formula & space group & system & method & remark & result \\
\hline
2H delafossite copper aluminum oxide & - & P$_{Cu}$, 1 of 8 replaced & mTASK & doubtful: the moment doesn't fit the electron count, so bands are partly filled on this k-mesh & theoretical largest energy gap near the Fermi level 1.353 eV; theoretical energy separation between the highest filled and lowest empty states 0.000 eV \\
monoclinic NbZrTe$_{4}$ & C2/m & neutral V$_{Zr}$, 36-atom simulation cell, with respect to the elemental phases & HSE06+D3(BJ) & doubtful: it includes the strain energy of another functional's geometry & E$_{f}$ 4.5 eV \\
monoclinic Y$_{4}$CTe$_{2}$ & C2/m & (001) facet, 7.3 Å thick & DFT (PBEsol) & - & surface energy σ 0.6 J m⁻² \\
orthorhombic Pt$_{2}$Ti & Immm & (010) facet, 11.3 Å thick & vdW-DF-cx & - & theoretical electronic band gap 0.0 eV \\
monoclinic HfCu$_{2}$Se$_{3}$ & P2$_{1}$/m & - & HSE06+D3(BJ) & - & CBM effective mass 0.50 mₑ \\
Ba2AgSi & - & (11-20) film, about 9 Å thick (on the ordered crystal's own axes), with Au for the outermost Ag & r2SCAN meta-GGA & - & work function 2.4 eV \\
La2RuAgC & P4/mmm & Cd substituting for Ag, 1 in 6 & PET-MAD-S 1.6 (machine-learned potential) & - & substitution energy -0.2 eV \\
K4Pd2Te3Se & Cm & - & HSE06 hybrid DFT & - & mean atomic volume 33 Å³/atom \\
tetragonal SnCo$_{8}$ & I4/mmm & (101) facet, 9.7 Å thick & r2SCAN meta-GGA & - & surface energy σ 2.1 J m⁻² \\
HfMoN & P4/nmm & - & r2SCAN meta-GGA & - & cell length a 3.179 Å; length of lattice vector c 7.802 Å; density 12.15 g/cm3; average nearest-neighbor distance 2.230 Å; minimum nearest-neighbour distance 2.220 Å \\
tetragonal IrMnCaGe$_{2}$ & I$\bar{4}$m2 & (100) facet, 6.0 Å thick & v2-sregTM & - & work function 3.9 eV \\
tetragonal ZnRuZr$_{2}$ & P4/mmm & - & r2SCAN+SOC & - & density of states within about 0.4 eV of the Fermi energy 0.492 states/eV per atom \\